Calculated properties

* ordered MoSe0.5Te1.5 (P2_1/m, monoclinic), As_Te (site 1 of 3), 16.7% As doping: rev-vdW-DF2 average of the 3 shortest interatomic distances from the doping site 2.531 Å, change in average atomic volume -5.189 %
* ordered Hf0.5Ti0.5S2 (P2/m, monoclinic): PBE+D3(BJ) mean atomic volume 20 Å³ per atom
* HfNCl, Nb substituting for Hf in a sheet, 1 in 8: LDA work function 4.8 eV
* AuBi2 (Fm-3m), (111) surface, 8.2 Å film: MACE-MPA-0 (machine-learned potential) surface energy γ 0.3 J/m²
* ordered Ge2.5Si2.5C (Pm, monoclinic), Sb_Ge (site 2 of 5), substituted fraction x = 1/20: PBEsol cell parameter a 6.631 Å, b-axis length 3.711 Å, cell parameter along the c axis 9.013 Å, average of the 4 shortest interatomic distances from the doping site 2.558 Å, change in average atomic volume 3.706 %
* C1 Hf2 N2 Zr1(001) slab (I4/mmm, tetragonal), thickness t = 20.8 Å: PBE+rVV10L (remark: doubtful: it includes the strain energy of another functional's geometry) surface energy γ 1.6 J/m²
* c-BP, B_i×, 54-atom cell, B-rich growth conditions: PBE ΔE_f 5.7 eV
* Br5 Cd1 Cl1 Cs2 Pb1 (P4/mmm, tetragonal): PBE mean atomic volume 38 Å³ per atom
* ordered W0.5Mo0.5Si2 (Cmmm, orthorhombic): LDA E_form -0.5 eV/atom
* Cd1 S1 Se1 Zn1 (P3m1, trigonal): PBEsol cell parameter a 4.018 Å, cell parameter along the c axis 20.20 Å
* TiNbInC (P-6m2), Pb substituting for In (next to 6 In and 6 Nb), 1 in 8: SevenNet-0 (machine-learned potential) substitutional energy 0.7 eV
* Ga3PAsSb (P3m1), (11-20) surface, 4.1 Å film: LDA (remark: doubtful: it includes the strain energy of another functional's geometry) surface energy γ 0.6 J/m²
* half-Heusler TiPtGe (F-43m), (110) surface, 10.5 Å film: LDA (remark: doubtful: it includes the strain energy of another functional's geometry) surface energy γ 2.3 J/m²
* Al1 In2 N3(100) slab (Cmc2_1, orthorhombic), thickness t = 10.2 Å: PET-OMat-S (machine-learned potential) surface energy γ 1.5 J/m²
* Hf1 O4 W1 (P-42_1m, tetragonal): AM05 electronic density of states near the Fermi level (within about 0.4 eV) 0.367 states/eV per atom
* In4GaPAs4 (Imm2): PBE (remark: doubtful: it includes the strain energy of another functional's geometry) E_form -0.2 eV/atom